When CdZnSe$_2$ (R3m) is calculated with r2SCAN + SOC, the undoped Seebeck coefficient with scattering by density of states (600 K) is -938 μV/K and the undoped Seebeck coefficient with scattering by density of states (900 K) is -624 μV/K. We ran DFT-r2SCAN on BaGeB$_2$S$_6$ (P1) (remark: signs depend on the cell's orientation) and found that its second-harmonic coefficient (d22) is 25.0 pm/V, its second-harmonic coefficient (d13) is -16.2 pm/V, its second-harmonic coefficient (d11) is 13.8 pm/V, its second-harmonic coefficient (d16) is -10.4 pm/V, its second-harmonic coefficient (d23) is -7.19 pm/V and its second-harmonic coefficient (d31) is 5.06 pm/V. We ran DFT-r2SCAN on YCuZnP$_2$ (P3m1) (at 300 K) and found that its median free path (heat carriers) is 43 nm, its median speed (heat carriers) is 2.7 km/s and its median lifetime (heat carriers) is 14 ps. When In$_7$AlP$_8$ (F$\bar{4}$3m) is calculated with r2SCAN+rVV10, the mean linear thermal expansion at 300 K is 4.4 ppm/K, the mean linear thermal expansion from 300 to 1000 K is 5.1 ppm/K, the fully quasi harmonic thermal expansion at 300 K is 4.4 ppm/K, the mean Gruneisen parameter at 300 K is 0.63, the thermal pressure at 300 K is 0.94 MPa/K and the zero point swelling is 0.40 % of volume. We ran HSE06 + SOC on positive charge carriers (holes) in Mg$_4$SnGe (R$\bar{3}$m) and found that its Seebeck coefficient at 900 K (doping 1e+18 per cm³) is -78 μV/K, its Seebeck coefficient at 900 K (doping 1e+19 per cm³) is -32 μV/K, its Seebeck coefficient at 900 K (doping 1e+20 per cm³) is 168 μV/K and its Seebeck coefficient at 900 K (doping 1e+21 per cm³) is 91 μV/K. We ran r2SCAN+rVV10 and r2SCAN on AgInSeS (Cc) and found that its elastic constant (C11) is 72.9 GPa, its elastic constant (C12) is 35.9 GPa, its elastic constant (C13) is 45.2 GPa, its elastic constant (C22) is 77.5 GPa, its elastic constant (C23) is 48.7 GPa and its elastic constant (C33) is 59.4 GPa. We ran DFT-HSE06 on SrB$_2$Se$_4$ (Cc) and found that its electronic permittivity is 5.17, its refractive index is 2.27, its birefringence is 0.162, its reflectance below the gap is 0.151 and its electronic polarisability is 22.9 Å³ per formula unit. When Cu$_2$BeSiSe$_4$ (I$\bar{4}$2m) (at 300 K) is calculated with DFT-r2SCAN, the frequency below which heat is carried (50%) is 41 cm-1 and the frequency below which heat is carried (90%) is 98 cm-1. We ran DFT-HSE06 on Y$_4$Te$_3$S$_4$ (C2/m) and found that its electronic permittivity is 7.18, its refractive index is 2.68, its birefringence is 0.312, its reflectance below the gap is 0.208 and its electronic polarisability is 48.6 Å³ per formula unit. When BaCuO$_2$(O$_2$) (P$\bar{1}$) is calculated with DFT-HSE06, the electronic permittivity is 4.09, the refractive index is 2.02, the birefringence is 0.587, the reflectance below the gap is 0.114 and the electronic polarisability is 10.9 Å³ per formula unit. When ThCu$_2$Si$_2$ (I4/mmm) is calculated with PBEsol + SOC, the resistivity rise at 300 K is 0.37 % per K, the resistivity at 77 K is 3.6 μΩ cm, the resistivity of 8nm wire along best of three axes at 300 K is 42 μΩ cm, the current weighted mean free path at 300 K is 11 nm, the Drude lifetime at 300 K is 17 fs and the electronic thermal conductivity by Wiedemann Franz at 300 K is 33 W/(m K). We ran HSE06 + SOC on GaAl$_3$As$_4$ (P$\bar{4}$3m) and found that its undoped Seebeck coefficient (900 K) is -371 μV/K. When positive charge carriers (holes) in Tl$_2$AlF$_5$ (Cmcm) is calculated with r2SCAN + SOC, the Seebeck coefficient at 300 K (doping 1e+18 per cm³) is 530 μV/K, the Seebeck coefficient at 300 K (doping 1e+19 per cm³) is 334 μV/K, the Seebeck coefficient at 300 K (doping 1e+20 per cm³) is 153 μV/K and the Seebeck coefficient at 300 K (doping 1e+21 per cm³) is 47 μV/K. We ran r2SCAN+U on Ca$_2$MnTaO$_6$ (P2$_1$/m) and found that its rms displacement along one axis at 0 K (Ca) is 0.048 Å, its rms displacement along one axis at 0 K (Mn) is 0.038 Å, its rms displacement along one axis at 0 K (Ta) is 0.027 Å and its rms displacement along one axis at 0 K (O) is 0.056 Å. We ran DFT-r2SCAN on BaPtSn (P2$_1$3) and found that its highest phonon energy is 25 meV. We ran DFT-r2SCAN on magnesium orthostannate (Pbam) (at 600 K) and found that its median free path (heat carriers) is 9.7 nm, its median speed (heat carriers) is 4.0 km/s and its median lifetime (heat carriers) is 2.4 ps.